Crystal	Symmetry	Functional	Result
CsNaZn2Br6	C2/c	r2SCAN+rVV10	principal component of the electric field gradient at the cesium site 2.67 ×10²¹ V/m²; (Vxx − Vyy)/Vzz at the Cs site 0.49; Cs NQCC (absolute value) 0.222 MHz; highest pure quadrupole resonance frequency of cesium 0.046 MHz; principal component of the electric field gradient at the sodium site -0.42 ×10²¹ V/m²; (Vxx − Vyy)/Vzz at the Na site 0.62
ZnIrNb2	Pmmm	r2SCAN	niobium 4d density of states at the Fermi energy per eV per niobium atom 0.75; iridium 5d density of states at the Fermi energy per eV per iridium atom 0.35; zinc 3d density of states at the Fermi energy per eV per zinc atom 0.020